[DFT-r2SCAN] rhombohedral Cd3Hg2S2Te3 (R3m, no. 160), (11-20)-oriented surface, t_film = 8.8 Å: avg. NN distance r_NN = 2.634 Å, film thickness measured between the outermost atomic centers = 7.593 Å, minimum distance between any two atoms = 2.479 Å
[DFT-r2SCAN] tetragonal VW2 (I4/mmm, no. 139), (001)-oriented surface, t_film = 18.5 Å: avg. NN distance r_NN = 2.642 Å, film thickness measured between the outermost atomic centers = 16.65 Å, minimum distance between any two atoms = 2.571 Å
[DFT-HSE06] orthorhombic Ba2MgBi2 (Cmc2_1, no. 36), Sn-on-Bi substitution (SnBi) (8-fold site), substitution level 1/12: calculated widest band gap in the vicinity of the Fermi level = 0.653 eV, calculated HOMO-LUMO gap = 0.000 eV
[DFT-PBEsol] B3AlNAs2P (Amm2): formation energy from the elements = -0.23 eV/atom
[PET-OMAD-S (machine-learned potential)] tetragonal CuGeP2 (I-42d, no. 122) (remark: without LO-TO splitting): highest phonon wavenumber at q = 0 (without LO–TO splitting) = 360 cm⁻¹
[DFT-r2SCAN] monoclinic GeSi7 (C2/m, no. 12), P-on-Ge substitution (PGe), substitution level 1/6: average of the 4 shortest interatomic distances from the doping site = 2.367 Å, ΔV_atom/V_atom = -0.655 %
[DFT (LDA)] triclinic SrTl2AsP (P1, no. 1) (remark: doubtful: it includes the strain energy of another functional's geometry): formation energy from the elements = -0.43 eV/atom
[EAM (force field)] Ta4Mo3 (R-3m): bulk modulus = 214 GPa
[DFT-HSE06] tetragonal Sr2Au3Zn4Sn (P-4m2, no. 115), neutral missing Au atom (VAu) (4-fold site), 30 atoms/cell: N(E) within ~0.4 eV of E_F = 0.371 states/eV per atom
[DFT-PBEsol] rhombohedral Hf3Pd4 (R-3, no. 148), neutral Hf-on-Pd antisite defect (HfPd) (12-fold site), 28-site supercell, μ_Hf at the Hf-rich limit: formation energy E_f = 1.09 eV
[DFT-r2SCAN] tetragonal Ag4Cu (I4/m, no. 87), (101)-oriented surface, t_film = 10.0 Å: WF = 3.98 eV
[DFT-PBEsol] tetragonal Pt5Zn4Ga (P4/mmm, no. 123), (101)-oriented surface, t_film = 8.4 Å (remark: doubtful: the cells may differ in a second way, such as a distortion that only some of them made, so their differences needn't come from the stated change): WF = 4.98 eV
[DFT-PBEsol] monoclinic LaMoO4F (lanthanum fluoride molybdate) (C2/m, no. 12), N-on-O substitution (NO) (site 1 of 3), substitution level 1/16: calculated widest band gap in the vicinity of the Fermi level = 2.363 eV, calculated HOMO-LUMO gap = 0.617 eV
[HISS] hexagonal Ti2Co3Ge (P6_3/mmc, no. 194): calculated band-gap energy = 0.00 eV
[r²SCAN+D3(BJ)] HfZrTiS6 (Cm): calculated band-gap energy = 0.71 eV
[DFT-PBEsol] RhZn2Ga (P63/mmc), (0001) surface, 4.0 Å film (remark: doubtful): N(E) within ~0.2 eV of E_F = 0.545 states/eV per atom
[HSE12] monoclinic Sc2Zr2O7 (C2/m, no. 12), (010)-oriented surface, t_film = 13.3 Å: calculated minimum direct band gap = 5.990 eV
[r²SCAN+rVV10] monoclinic Rh3Ni2CuAl6 (C2/m, no. 12), (001)-oriented surface, t_film = 12.4 Å: WF = 4.90 eV
[r²SCAN+SOC] Ba2RhPdGa (P4/nmm), (101) surface, 8.5 Å film: N(E) within ~0.2 eV of E_F = 0.544 states/eV per atom
[MACE-MPA-0 (machine-learned potential)] tetragonal Ag2AuVS4 (I-42m, no. 121) (remark: without LO-TO splitting): highest phonon wavenumber at q = 0 (without LO–TO splitting) = 359 cm⁻¹
[DFT (LDA)] tetragonal Ca8AuBi5 (I-4, no. 82) (remark: doubtful: it includes the strain energy of another functional's geometry): formation energy from the elements = -0.91 eV/atom
[r²SCAN+SOC] trigonal Ti9In3O2 (P-3m1, no. 164), Zr-on-Ti substitution (ZrTi) (13-fold site), substitution level 1/18: substitutional energy = 0.10 eV
[DFT-r2SCAN] tetragonal CoCu7 (I4/mmm, no. 139), neutral missing Cu atom (VCu) (site 3 of 3), 32-site supercell, μ_Cu at the Cu-rich limit: formation energy E_f = 1.27 eV
[DFT-PBEsol] tetragonal SrPdZnGe2 (I-4m2, no. 119): formation energy from the elements = -0.59 eV/atom